We ran r2SCAN on the (010) surface plane of VAu (space group P21/m, no. 11) (t_film = 8.2 Å) and found that its density of states N(E) averaged over approximately E_F ± 0.2 eV is 0.707 states/eV per atom.